Q: What does DFT (r2SCAN) give for a Ga atom (neighbours O at 1.84, 1.87 and 1.87 Å; H at 1.62 Å; nearest metal Zn at 3.16 Å; 1.62 Å from the defect) at an O vacancy holding two H (charge 0; as two H on metals; the missing O was bonded to 2 In, 1 Ga and 1 Zn; nearest metals In at 2.0 Å, Ga at 2.3 Å, In at 2.5 Å, Zn at 2.5 Å and Zn at 3.4 Å) in amorphous InGaZnO4 of low density (4.75 g/cm³) (remark: such values missed their lab check; a learned potential made the glass; the sign means little, as η is near 1)?
A: The ⁷¹Ga NMR quadrupolar coupling parameter C_Q is 10.6 MHz and the EFG tensor asymmetry is 0.86.